Simulation summary

Formula & Symmetry & Case & Method & Remark & Result \\
\hline
bare Mo(110) & - & Cl atom (bonded to Al, and to Mo of the surface) of intact adsorbed AlMeCl2, coverage 0.89 per nm² & r2SCAN ΔSCF on r2SCAN+rVV10 geometries & not checked against measurements; at best metastable, as a reacted form is lower & core-level Cl 2p3/2 binding-energy shift (relative to Cl bonded to Al in gaseous AlMeCl2, after adding the adsorbate-free surface's work function) -2.32 eV; initial-state part of the Cl 2p3/2 shift (relative to Cl bonded to Al in gaseous AlMeCl2, after adding the adsorbate-free surface's work function) 0.68 eV; final-state (screening) part of the Cl 2p3/2 shift (relative to Cl bonded to Al in gaseous AlMeCl2, after adding the adsorbate-free surface's work function) -3.00 eV \\
wurtzite AlN & - & nearest-neighbor Sc$_{Al}$–Li$_{Al}$ pair, charge +1, spin 3/2, about Cs symmetry, nucleus: N with 2 Al at 1.86 Å, 1 Li at 1.99 Å and 1 Sc at 2.03 Å, 3.28 Å from the atom with the most spin & PBEsol on HSE06 geometries & - & isotropic hyperfine parameter A$_{iso}$ of ¹⁴N 4.66 MHz; dipolar hyperfine coupling T of ¹⁴N (A∥ = A$_{iso}$ + 2T) 3.28 MHz; ¹⁴N nuclear quadrupole coupling constant 1.76 MHz; integrated spin magnetization in the atom's Voronoi volume 0.332 electrons \\
N2H4 adsorbed on Ru(10-15) precovered with 5.9 C2H5 per nm² & - & 1.35 nm² cell & rev-vdW-DF2 & this method missed its lab check on clean surfaces; the layer has a lower arrangement that the search missed; the search may have missed a lower arrangement of the layer & adsorption energy ΔE$_{ads}$ (exothermic negative) -1.00 eV; shift in adsorption energy vs. the clean surface (positive if weaker) 1.04 eV \\
fivefold site on the (01-12) surface of GaF$_3$ & - & ligand transfer F* + Hhfac → hfac* + HF, which hands hfac to a top Ga atom (originally bonded to 5 F), 2.01 nm² surface cell & r2SCAN+rVV10 & - & difference in zero-point energy between the transition state and the adsorbed state (TS minus adsorbed) -0.06 eV; zero-point correction to the apparent activation barrier, measured from the separated reactants -0.05 eV; zero-point correction to the adsorption energy before reaction 0.01 eV; ZPE correction to the reaction energy (separated reactants → separated products) -0.10 eV \\
pristine Ir(111) & - & band of the bend of IrH bonded to 9 Ir (the higher in wavenumber of 2 such; one mode per cell) at the reacting site before the step Br* + H* → HBr (earlier: HBr dissociates at a bond to H), cell area 1.0 nm² & r2SCAN+rVV10 & not checked against measurements & absolute IR intensity A per cell (E-field perpendicular to the surface) 0.2 km/mol \\
amorphous indium gallium zinc oxide with an atomic ratio of In:Ga:Zn = 5:1:6 & - & O atom (bonded to 1 In and 2 Ga; 3.71 Å from the defect) at interstitial H (charge +1; as a hydroxyl; nearest metals Zn at 2.4 Å, Zn at 2.4 Å, In at 2.6 Å, Ga at 2.7 Å and In at 2.9 Å) & DFT (r2SCAN) & not checked against measurements; a learned potential made the glass; without the cell's charged background, about 0.2 eV higher per unit of positive charge; with the core hole its sign may differ & initial-state O 1s core-level shift (CLS) from the mean O binding energy in the defect-free film 0.89 eV; initial-state O 1s core-level binding energy shift relative to the same atom in the defect-free structure 0.01 eV \\
GeAsSe & Pnna, no. 52 & B$_{i}$ & G₀W₀@r2SCAN + r2SCAN+rVV10 relaxation energies & a lower state may be missing; the guest may have taken a host atom's site; a charge may not be stable; not converged with the cell's size; not checked against measurements & ε(0/+1) − E$_v$ 1.39 eV \\
reaction Rh(CH2CHCHCH2)(Cp)* → Rh(CH2CHCHCH2)* + (Cp)* on Rh(100) & - & - & rev-vdW-DF2 & it probably has a faster way to split & length of the breaking Rh-C bond in the transition state 3.06 Å; ν$_{imag}$ of the transition state (magnitude, slab frozen) 73 1/cm; transition-state net Bader charge of the adsorbate -0.24 e; ZPVE correction to the forward barrier height 0.05 eV \\
iPrOH adsorbed on bare GaAs(110) & - & undissociated, 0.74 molecules/nm² & RPBE-D3//r2SCAN+rVV10 & the same calculation in r2SCAN+rVV10 missed its lab check & adsorbate binding energy E$_b$ (more negative = stronger binding) -0.84 eV \\
α-quartz SiO$_2$ & P3$_2$21, no. 154 & nearest-neighbor S$_{O}$–Mg$_{Si}$ pair, charge +1, spin 1/2, about C1 symmetry, nucleus: O with 1 Si at 1.59 Å and 1 Mg at 1.86 Å, 2.53 Å from the atom with the most spin & hybrid DFT (HSE06) & this charge is never the stable one & ¹⁷O A-tensor eigenvalue of smallest magnitude -27.0 MHz; ¹⁷O principal hyperfine coupling constant (middle by magnitude) -27.4 MHz; largest-magnitude principal value of the ¹⁷O hyperfine tensor -86.7 MHz; core contribution to the ¹⁷O Fermi contact term 16.0 MHz \\
clean tantalum (110) surface & - & ordered monolayer of the alkyne C14H26 (R-C≡CH → RCC* + ½ H2, R = dodecyl), areal density 4.35 nm⁻², 1-molecule supercell & r2SCAN+rVV10 on rev-vdW-DF2 geometries & this kind of calculation missed its lab check; such changes were mostly too negative & work function change upon coating -1.06 eV \\
clean (001)-oriented C54 TiSi$_2$ surface & - & O atom (bonded to C; O-C 1.14 Å) of intact adsorbed Mo(CO)6, surface coverage 0.64 nm⁻² & r2SCAN+rVV10 & the thin slab distorts; the surface is metastable, as it has a lower form; at best metastable, as a reacted form is lower & z − z(top heavy atom of the adsorbate-free surface) 4.0 Å \\